First-principles data

Q: What does PET-OMAD-S+D3(BJ) (machine-learned potential) give for YAgS2 in No. 5?
A: The G_H is 35.07 GPa, the Hill Young's modulus E_H is 91.85 GPa, the VRH Poisson's ratio is 0.310, the longitudinal wave velocity of the polycrystalline aggregate is 4.890 km/s, the polycrystalline shear wave velocity is 2.568 km/s and the θ_D^el is 313.1 K.

Q: What does DFT-PBEsol give for Pt_Rh (next to 1 As, 2 Rh and 5 Sn) in Rh4Sn3As in No. 6 (1 in every 16 substituted)?
A: The substitution energy E_sub is -0.22 eV.

Q: What does DFT-PBEsol give for Sn2GeSe3 in P3m1?
A: The lowest ω_opt(Γ) (< 0 if imaginary) is 14.37 cm^-1.

Task: estimate the r2SCAN+SOC result for neutral V_Sc in Sc2Zn2Sn in No. 127 (30-atom host supercell, chemical potentials taken from the elemental phases) (remark: doubtful: it includes the strain energy of another functional's geometry).
Answer: energy of formation 3.07 eV

Q: What does DFT-PBEsol give for neutral Cu_Pd (next to 2 Cu, 8 Pd and 2 Zn) in Pd6CuZn2 in No. 69 (27-atom simulation cell)?
A: The density of states within about 0.4 eV of the Fermi energy is 0.562 states/eV per atom.

Q: What does DFT (LDA) give for F substituting for O in Zr3O in P6322 (1 in 6)?
A: The density of states within about 0.4 eV of the Fermi energy is 0.712 states/eV per atom.

Task: estimate the HSEsol result for a neutral As interstitial in ZrPdAs in P31m (27-atom cell).
Answer: density of states within about 0.4 eV of the Fermi energy 0.345 states/eV per atom

Q: What does SOGGA give for Zn_Ge in YbFe2Ge2 in No. 139 (1 in every 10 substituted)?
A: The substitution energy E_sub is 1.31 eV.